Computed values

r2SCAN + transition-state theory with r2SCAN vibrations run on ZrAl (space group Cmcm), 0.2 atomic percent excess aluminum (remark: this method missed its lab check on diffusion in compounds; a lower path may exist) finished: Arrhenius activation energy of the c-axis mass-transport diffusion coefficient of complete formula units (not a tracer coefficient) at 300 °C = 3.74 eV, log10[Df.u. (cm² s⁻¹)] for net mass transport, not tracer diffusion, at 100 °C, ∥ c = -53.4, log10[Df.u. (cm² s⁻¹)] for net mass transport, not tracer diffusion, at 300 °C, ∥ c = -36.1, log10[Df.u. (cm² s⁻¹)] for net mass transport, not tracer diffusion, at 400 °C, ∥ c = -31.1, pre-exponential factor of the net-transport (non-tracer) diffusion coefficient of whole formula units along the c axis = 0.0006 cm²/s, activation volume of the effective mass-transport diffusion coefficient of complete formula units, non-tracer, ∥ c = 0.94 atomic volumes
B3LYP-D4/C-PCM run on the first transition state in the aqueous cleavage of the Si-N bond of Si(NH2)2-NH in the ring Si(NH2)2NH(SiH2NH) (a cluster model of silicon nitride) by HF2⁻, 3 further explicit waters, etchant at 1 mol/L, associative path; at this point: Si-F forms finished: Si-N bond distance (bond to the leaving group) = 1.748 Å, unsigned wavenumber of the imaginary mode = 110 cm^-1, r(Si–F, forming) = 2.513 Å, ∠(incoming group···central atom–leaving group) = 164 degrees